DFT results

compound, case, method, remark, result
amorphous InGaZnO_x (In/Ga/Zn molar ratio 2/1/2), "O atom (bonded to 2 In and 1 Zn; 3.95 Å from the defect) at an O vacancy (charge +2; the missing O was bonded to 2 In and 1 Zn; nearest metals In at 2.3 Å, In at 2.4 Å, Zn at 2.8 Å, In at 2.8 Å and In at 3.1 Å)", DFT (r2SCAN), "not checked against measurements; a learned potential made the glass; without the cell's charged background, about 0.2 eV higher per unit of positive charge; with the core hole its sign may differ", "initial-state O 1s core-level shift (CLS) from the mean O binding energy in the defect-free film -0.27 eV; O 1s binding energy shift in the initial-state approximation, relative to the same atom without the defect 0.18 eV"
amorphous In-Ga-O with In:Ga = 1:1, "O atom (bonded to 3 Ga; 3.50 Å from the defect) at interstitial H (charge +1; as a hydroxyl; nearest metals Ga at 2.4 Å, In at 2.7 Å, In at 2.8 Å, Ga at 3.1 Å and Ga at 3.3 Å)", DFT (r2SCAN), "not checked against measurements; a learned potential made the glass; without the cell's charged background, about 0.2 eV higher per unit of positive charge; with the core hole its sign may differ", "initial-state O 1s core-level shift (CLS) from the mean O binding energy in the defect-free film 0.44 eV; O 1s binding energy shift in the initial-state approximation, relative to the same atom without the defect -0.03 eV"
amorphous InGaZnO_x (In/Ga/Zn molar ratio 1/1/2), "O atom (neighbours Zn at 1.88 Å (which has 3 O), Zn at 1.98 Å (4 O), Zn at 2.07 Å (4 O), In at 2.17 Å (6 O); 3.48 Å from the defect) at an O vacancy holding one H (charge -1; as H on metal; the missing O was bonded to 2 In and 2 Zn; nearest metals In at 1.7 Å, Zn at 1.9 Å, Zn at 2.0 Å, Zn at 2.6 Å and Zn at 3.3 Å)", DFT (r2SCAN), "not checked against measurements; a learned potential made the glass; it may ionize in a larger cell; metals trap two of the electrons, and in HSE06 such forms are almost never as stable as charge +1; includes a lasting rearrangement of the glass; without the cell's charged background, about 0.2 eV higher per unit of positive charge; with the core hole its sign may differ", "initial-state O 1s core-level shift (CLS) from the mean O binding energy in the defect-free film 0.23 eV; O 1s binding energy shift in the initial-state approximation, relative to the same atom without the defect 0.90 eV"
non-crystalline InGaZnO4, "O atom (bonded to 2 Ga and 1 Zn; 2.82 Å from the defect) at interstitial H (charge -1; as a hydroxyl; nearest metals Zn at 2.4 Å, Ga at 2.5 Å, Ga at 2.7 Å, Zn at 2.9 Å and Zn at 2.9 Å)", DFT (r2SCAN), "not checked against measurements; a learned potential made the glass; it may ionize in a larger cell; metals trap two of the electrons, and in HSE06 such forms are almost never as stable as charge +1; without the cell's charged background, about 0.2 eV higher per unit of positive charge; with the core hole its sign may differ", "initial-state O 1s core-level shift (CLS) from the mean O binding energy in the defect-free film -0.56 eV; O 1s binding energy shift in the initial-state approximation, relative to the same atom without the defect -0.65 eV"
amorphous In-Ga oxide (In:Ga = 2:1), "O atom (bonded to 1 In and 3 Ga; 3.98 Å from the defect) at an O vacancy (charge 0; the missing O was bonded to 2 In and 1 Ga; nearest metals In at 1.5 Å, In at 1.8 Å, Ga at 1.9 Å, Ga at 3.5 Å and In at 3.6 Å)", DFT (r2SCAN), not checked against measurements; a learned potential made the glass; with the core hole its sign may differ, "initial-state O 1s core-level shift (CLS) from the mean O binding energy in the defect-free film -0.14 eV; O 1s binding energy shift in the initial-state approximation, relative to the same atom without the defect 0.00 eV"
amorphous InGaZnO_x (In/Ga/Zn molar ratio 5/1/3), "O atom (bonded to 1 In, 1 Ga and 2 Zn; 3.98 Å from the defect) at interstitial H (charge -1; as a hydroxyl; nearest metals Zn at 2.4 Å, Ga at 2.5 Å, In at 2.6 Å, In at 2.7 Å and In at 2.8 Å)", DFT (r2SCAN), "not checked against measurements; a learned potential made the glass; metals trap two of the electrons, and in HSE06 such forms are almost never as stable as charge +1; without the cell's charged background, about 0.2 eV higher per unit of positive charge; with the core hole its sign may differ", "initial-state O 1s core-level shift (CLS) from the mean O binding energy in the defect-free film 0.22 eV; O 1s binding energy shift in the initial-state approximation, relative to the same atom without the defect 0.17 eV"
amorphous In-Ga-Zn oxide (In:Ga:Zn = 3:2:1), "O atom (bonded to 1 In and 2 Ga; 2.59 Å from the defect) at an O vacancy holding one H (charge -1; as H on metal; the missing O was bonded to 3 In and 1 Ga; nearest metals Ga at 2.0 Å, In at 2.3 Å, In at 2.3 Å, In at 2.8 Å and Zn at 3.5 Å)", DFT (r2SCAN), "not checked against measurements; a learned potential made the glass; it may ionize in a larger cell; metals trap two of the electrons, and in HSE06 such forms are almost never as stable as charge +1; includes a lasting rearrangement of the glass; without the cell's charged background, about 0.2 eV higher per unit of positive charge; with the core hole its sign may differ", "initial-state O 1s core-level shift (CLS) from the mean O binding energy in the defect-free film -0.33 eV; O 1s binding energy shift in the initial-state approximation, relative to the same atom without the defect 0.27 eV"
amorphous InGaZnO_x (In/Ga/Zn molar ratio 1/3/2), "O atom (bonded to 1 In and 2 Ga; 3.92 Å from the defect) at interstitial H (charge +1; as a hydroxyl; nearest metals Zn at 2.2 Å, Zn at 2.4 Å, Ga at 2.4 Å, Zn at 2.5 Å and Zn at 2.5 Å)", DFT (r2SCAN), "not checked against measurements; a learned potential made the glass; without the cell's charged background, about 0.2 eV higher per unit of positive charge; with the core hole its sign may differ", "initial-state O 1s core-level shift (CLS) from the mean O binding energy in the defect-free film -0.01 eV; O 1s binding energy shift in the initial-state approximation, relative to the same atom without the defect -0.03 eV"
amorphous InGaZnO_x (In/Ga/Zn molar ratio 4/2/3), "O atom (bonded to 4 In; 3.99 Å from the defect) at an O vacancy holding one H (charge +1; as H on metal; the missing O was bonded to 3 In and 1 Zn; nearest metals In at 2.1 Å, In at 2.3 Å, Zn at 2.3 Å, In at 2.4 Å and Zn at 3.2 Å)", DFT (r2SCAN), "not checked against measurements; a learned potential made the glass; without the cell's charged background, about 0.2 eV higher per unit of positive charge; with the core hole its sign may differ", "initial-state O 1s core-level shift (CLS) from the mean O binding energy in the defect-free film -0.10 eV; O 1s binding energy shift in the initial-state approximation, relative to the same atom without the defect 0.06 eV"
amorphous Ga-Zn-O with Ga:Zn = 1:5, "O atom (bonded to 3 Zn; to 4 Zn without the defect; 2.98 Å from the defect) at an O vacancy (charge +2; the missing O was bonded to 1 Ga and 2 Zn; nearest metals Zn at 2.0 Å, Ga at 2.0 Å, Zn at 2.5 Å, Zn at 3.2 Å and Ga at 3.2 Å)", DFT (r2SCAN), "not checked against measurements; a learned potential made the glass; without the cell's charged background, about 0.2 eV higher per unit of positive charge; with the core hole its sign may differ", "initial-state O 1s core-level shift (CLS) from the mean O binding energy in the defect-free film -0.19 eV; O 1s binding energy shift in the initial-state approximation, relative to the same atom without the defect 0.10 eV"
amorphous InGaZnO_x (In/Ga/Zn molar ratio 10/1/1), "O atom (bonded to 4 In; 3.52 Å from the defect) at interstitial H (charge +1; as a hydroxyl; nearest metals In at 2.5 Å, In at 2.6 Å, In at 2.8 Å, In at 2.9 Å and In at 2.9 Å)", DFT (r2SCAN), "not checked against measurements; a learned potential made the glass; the structure isn't a minimum in HSE06; includes a lasting rearrangement of the glass; without the cell's charged background, about 0.2 eV higher per unit of positive charge; with the core hole its sign may differ", "initial-state O 1s core-level shift (CLS) from the mean O binding energy in the defect-free film 0.13 eV; O 1s binding energy shift in the initial-state approximation, relative to the same atom without the defect -0.08 eV"
amorphous InGaZnO_x (In/Ga/Zn molar ratio 4/1/1), "O atom (bonded to 2 In and 2 Ga; 2.62 Å from the defect) at interstitial H (charge -1; as a hydroxyl; nearest metals Zn at 2.2 Å, In at 2.4 Å, In at 2.6 Å, Ga at 2.7 Å and Zn at 3.2 Å)", DFT (r2SCAN), "not checked against measurements; a learned potential made the glass; the structure isn't a minimum in HSE06; metals trap two of the electrons, and in HSE06 such forms are almost never as stable as charge +1; includes a lasting rearrangement of the glass; without the cell's charged background, about 0.2 eV higher per unit of positive charge; with the core hole its sign may differ", "initial-state O 1s core-level shift (CLS) from the mean O binding energy in the defect-free film 0.49 eV; O 1s binding energy shift in the initial-state approximation, relative to the same atom without the defect 0.34 eV"
amorphous Ga-Zn-O with Ga:Zn = 5:1, "O atom (bonded to 3 Ga; to 2 Ga without the defect; 2.62 Å from the defect) at an O vacancy holding one H (charge +1; as H on metal; the missing O was bonded to 3 Ga; nearest metals Ga at 1.8 Å, Ga at 2.0 Å, Ga at 2.0 Å, Zn at 3.2 Å and Ga at 3.4 Å)", DFT (r2SCAN), "not checked against measurements; a learned potential made the glass; includes a lasting rearrangement of the glass; without the cell's charged background, about 0.2 eV higher per unit of positive charge; with the core hole its sign may differ", "initial-state O 1s core-level shift (CLS) from the mean O binding energy in the defect-free film 0.09 eV; O 1s binding energy shift in the initial-state approximation, relative to the same atom without the defect 1.17 eV"
amorphous In-Ga-Zn oxide (In:Ga:Zn = 2:3:1), "O atom (bonded to 2 In and 1 Ga; 3.86 Å from the defect) at an O vacancy (charge 0; the missing O was bonded to 2 In, 1 Ga and 1 Zn; nearest metals Ga at 1.6 Å, In at 1.7 Å, Zn at 2.1 Å, In at 2.5 Å and In at 3.5 Å)", DFT (r2SCAN), not checked against measurements; a learned potential made the glass; with the core hole its sign may differ, "initial-state O 1s core-level shift (CLS) from the mean O binding energy in the defect-free film -0.10 eV; O 1s binding energy shift in the initial-state approximation, relative to the same atom without the defect -0.13 eV"
amorphous InGaZnO_x (In/Ga/Zn molar ratio 2/1/1), "O atom (bonded to 4 In; 3.02 Å from the defect) at interstitial H (charge -1; as H on metal; nearest metals In at 1.8 Å, Ga at 2.4 Å, In at 2.6 Å, In at 3.2 Å and Zn at 3.4 Å)", DFT (r2SCAN), "not checked against measurements; a learned potential made the glass; usually not the lowest form at this charge; includes a lasting rearrangement of the glass; without the cell's charged background, about 0.2 eV higher per unit of positive charge; with the core hole its sign may differ", "initial-state O 1s core-level shift (CLS) from the mean O binding energy in the defect-free film 0.14 eV; O 1s binding energy shift in the initial-state approximation, relative to the same atom without the defect -0.10 eV"
amorphous InGaZnO_x (In/Ga/Zn molar ratio 1/2/1), "O atom (bonded to 1 Ga and 2 Zn; 2.51 Å from the defect) at an O vacancy holding one H (charge +1; as H on metal; the missing O was bonded to 1 In, 2 Ga and 1 Zn; nearest metals Ga at 1.8 Å, Ga at 2.1 Å, In at 2.2 Å, Zn at 2.4 Å and Zn at 3.6 Å)", DFT (r2SCAN), "not checked against measurements; a learned potential made the glass; without the cell's charged background, about 0.2 eV higher per unit of positive charge; with the core hole its sign may differ", "initial-state O 1s core-level shift (CLS) from the mean O binding energy in the defect-free film -0.12 eV; O 1s binding energy shift in the initial-state approximation, relative to the same atom without the defect 0.24 eV"
a-La2O3/a-SiO2 stack, model's only O atom bonded to two La and two Si in the amorphous SiO2 in a stack, PBEsol on HSE06 geometries, atoms' shifts narrowly missed their lab check; one small model of the interface; includes this model's interface dipole, O 1s initial-state CLS with respect to the average line position in the a-La2O3 interior 1.71 eV
amorphous Ga-Zn oxide (Ga:Zn = 1:2), "O atom (bonded to 2 Ga and 2 Zn; 3.71 Å from the defect) at an O vacancy (charge +2; the missing O was bonded to 1 Ga and 2 Zn; nearest metals Zn at 2.5 Å, Zn at 2.5 Å, Ga at 2.9 Å, Ga at 3.1 Å and Ga at 3.4 Å)", DFT (r2SCAN), "not checked against measurements; a learned potential made the glass; includes a lasting rearrangement of the glass; without the cell's charged background, about 0.2 eV higher per unit of positive charge; with the core hole its sign may differ", "initial-state O 1s core-level shift (CLS) from the mean O binding energy in the defect-free film 1.01 eV; O 1s binding energy shift in the initial-state approximation, relative to the same atom without the defect 0.14 eV"
amorphous InGaZnO_x (In/Ga/Zn molar ratio 3/1/1), "O atom (bonded to 2 Ga and 1 Zn; 2.58 Å from the defect) at an O vacancy holding one H (charge +1; as H on metal; the missing O was bonded to 2 In and 1 Ga; nearest metals Ga at 1.6 Å, In at 2.2 Å, In at 2.6 Å, In at 3.2 Å and In at 3.6 Å)", DFT (r2SCAN), "not checked against measurements; a learned potential made the glass; without the cell's charged background, about 0.2 eV higher per unit of positive charge; with the core hole its sign may differ", "initial-state O 1s core-level shift (CLS) from the mean O binding energy in the defect-free film 0.60 eV; O 1s binding energy shift in the initial-state approximation, relative to the same atom without the defect -0.15 eV"
amorphous InGaZnO_x (In/Ga/Zn molar ratio 1/4/1), "O atom (bonded to 2 Ga and 1 Zn; 2.92 Å from the defect) at an O vacancy holding one H (charge -1; as H on metal; the missing O was bonded to 3 Ga; nearest metals Ga at 1.8 Å, Ga at 2.2 Å, Ga at 2.4 Å, Ga at 2.8 Å and Zn at 3.2 Å)", DFT (r2SCAN), "not checked against measurements; a learned potential made the glass; it may ionize in a larger cell; metals trap two of the electrons, and in HSE06 such forms are almost never as stable as charge +1; without the cell's charged background, about 0.2 eV higher per unit of positive charge; with the core hole its sign may differ", "initial-state O 1s core-level shift (CLS) from the mean O binding energy in the defect-free film -0.07 eV; O 1s binding energy shift in the initial-state approximation, relative to the same atom without the defect -0.04 eV"
amorphous In-Ga-Zn oxide (In:Ga:Zn = 1:1:4), "O atom (bonded to 1 Ga and 2 Zn; 3.20 Å from the defect) at an O vacancy (charge +2; the missing O was bonded to 2 In and 2 Zn; nearest metals Zn at 2.4 Å, In at 2.4 Å, In at 2.4 Å, Zn at 2.9 Å and Zn at 3.4 Å)", DFT (r2SCAN), "not checked against measurements; a learned potential made the glass; without the cell's charged background, about 0.2 eV higher per unit of positive charge; with the core hole its sign may differ", "initial-state O 1s core-level shift (CLS) from the mean O binding energy in the defect-free film -0.13 eV; O 1s binding energy shift in the initial-state approximation, relative to the same atom without the defect -0.02 eV"
non-crystalline Ga2O3, "O atom (bonded to 3 Ga; 3.07 Å from the defect) at an O vacancy holding one H (charge -1; as H on metal; the missing O was bonded to 4 Ga; nearest metals Ga at 1.9 Å, Ga at 2.1 Å, Ga at 2.2 Å, Ga at 2.3 Å and Ga at 3.2 Å)", DFT (r2SCAN), "not checked against measurements; a learned potential made the glass; metals trap two of the electrons, and in HSE06 such forms are almost never as stable as charge +1; without the cell's charged background, about 0.2 eV higher per unit of positive charge; with the core hole its sign may differ", "initial-state O 1s core-level shift (CLS) from the mean O binding energy in the defect-free film -0.41 eV; O 1s binding energy shift in the initial-state approximation, relative to the same atom without the defect -0.47 eV"
amorphous In-Zn-O with In:Zn = 1:3, "O atom (bonded to 4 Zn; 2.98 Å from the defect) at an O vacancy holding two H (charge +2; as one H on metal and a hydroxyl; the missing O was bonded to 2 In and 2 Zn; nearest metals Zn at 1.8 Å, Zn at 2.3 Å, In at 2.5 Å, In at 2.6 Å and Zn at 2.8 Å)", DFT (r2SCAN), "not checked against measurements; a learned potential made the glass; without the cell's charged background, about 0.2 eV higher per unit of positive charge; with the core hole its sign may differ", "initial-state O 1s core-level shift (CLS) from the mean O binding energy in the defect-free film -0.41 eV; O 1s binding energy shift in the initial-state approximation, relative to the same atom without the defect 0.16 eV"
amorphous Ga-Zn-O with Ga:Zn = 2:1, "O atom (bonded to 2 Ga and 1 Zn; 2.85 Å from the defect) (the lower in shift of 2 such) at an O vacancy holding two H (charge 0; as two H on metals; the missing O was bonded to 3 Ga; nearest metals Ga at 1.6 Å, Ga at 2.2 Å, Ga at 3.1 Å, Zn at 3.2 Å and Ga at 3.3 Å)", DFT (r2SCAN), not checked against measurements; a learned potential made the glass; with the core hole its sign may differ, "initial-state O 1s core-level shift (CLS) from the mean O binding energy in the defect-free film -0.01 eV; O 1s binding energy shift in the initial-state approximation, relative to the same atom without the defect -0.01 eV"
amorphous InGaZnO_x (In/Ga/Zn molar ratio 2/2/1), "O atom (bonded to 1 In, 1 Ga and 1 Zn; 2.11 Å from the defect) at interstitial H (charge -1; as a hydroxyl; nearest metals Zn at 2.4 Å, Zn at 2.5 Å, In at 2.8 Å, In at 2.9 Å and In at 2.9 Å)", DFT (r2SCAN), "not checked against measurements; a learned potential made the glass; metals trap two of the electrons, and in HSE06 such forms are almost never as stable as charge +1; includes a lasting rearrangement of the glass; without the cell's charged background, about 0.2 eV higher per unit of positive charge; with the core hole its sign may differ", "initial-state O 1s core-level shift (CLS) from the mean O binding energy in the defect-free film -0.21 eV; O 1s binding energy shift in the initial-state approximation, relative to the same atom without the defect -0.09 eV"
amorphous In-Ga oxide (In:Ga = 1:2), "O atom (bonded to 1 In and 2 Ga; 3.18 Å from the defect) at an O vacancy holding one H (charge +1; as H on metal; the missing O was bonded to 4 In; nearest metals In at 2.1 Å, In at 2.2 Å, In at 2.3 Å, Ga at 3.3 Å and In at 3.6 Å)", DFT (r2SCAN), "not checked against measurements; a learned potential made the glass; without the cell's charged background, about 0.2 eV higher per unit of positive charge; with the core hole its sign may differ", "initial-state O 1s core-level shift (CLS) from the mean O binding energy in the defect-free film 0.80 eV; O 1s binding energy shift in the initial-state approximation, relative to the same atom without the defect 0.18 eV"
a-HfO2/a-InGa3Zn2O8 stack, model's only O atom bonded to four Zn in the amorphous InGa3Zn2O8 in a stack, PBEsol on HSE06 geometries, atoms' shifts narrowly missed their lab check; one small model of the interface, O 1s initial-state CLS with respect to the average line position in the a-InGa3Zn2O8 interior -0.29 eV
amorphous In-Zn-O with In:Zn = 1:1, "O atom (bonded to 3 In and 1 Zn; to 2 In and 1 Zn without the defect; 3.49 Å from the defect) at interstitial H (charge +1; as a hydroxyl; nearest metals In at 2.6 Å, In at 2.6 Å, In at 2.7 Å, In at 2.8 Å and In at 2.8 Å)", DFT (r2SCAN), "not checked against measurements; a learned potential made the glass; includes a lasting rearrangement of the glass; without the cell's charged background, about 0.2 eV higher per unit of positive charge; with the core hole its sign may differ", "initial-state O 1s core-level shift (CLS) from the mean O binding energy in the defect-free film 0.00 eV; O 1s binding energy shift in the initial-state approximation, relative to the same atom without the defect 0.17 eV"
amorphous Ga-Zn oxide (Ga:Zn = 1:1), "O atom (bonded to 1 Ga and 2 Zn; 3.99 Å from the defect) at an O vacancy (charge +2; the missing O was bonded to 2 Ga and 1 Zn; nearest metals Ga at 1.9 Å, Ga at 2.0 Å, Zn at 2.2 Å, Zn at 3.1 Å and Ga at 3.2 Å)", DFT (r2SCAN), "not checked against measurements; a learned potential made the glass; without the cell's charged background, about 0.2 eV higher per unit of positive charge; with the core hole its sign may differ", "initial-state O 1s core-level shift (CLS) from the mean O binding energy in the defect-free film 0.25 eV; O 1s binding energy shift in the initial-state approximation, relative to the same atom without the defect 0.32 eV"
amorphous InGaZnO_x (In/Ga/Zn molar ratio 3/1/2), "O atom (bonded to 2 In and 2 Zn; 3.98 Å from the defect) at interstitial H (charge -1; as H on metal; nearest metals Zn at 1.7 Å, In at 2.0 Å, Ga at 2.9 Å, Zn at 2.9 Å and Zn at 3.2 Å)", DFT (r2SCAN), "not checked against measurements; a learned potential made the glass; usually not the lowest form at this charge; without the cell's charged background, about 0.2 eV higher per unit of positive charge; with the core hole its sign may differ", "initial-state O 1s core-level shift (CLS) from the mean O binding energy in the defect-free film 0.25 eV; O 1s binding energy shift in the initial-state approximation, relative to the same atom without the defect 0.04 eV"